- chlorinated monoclinic HfO2(-111), with 2.3 terminal Cl and 6.9 bridging Cl per nm², reaction Cl* + MoO2Cl2 → MoO2Cl3* (bound by one of its O in the place of that Cl), 1.31 nm² cell: r2SCAN+rVV10 (remark: not checked against measurements; includes the strain of a crowded layer) reaction energy from the separated reactants to the adsorbed products -0.45 eV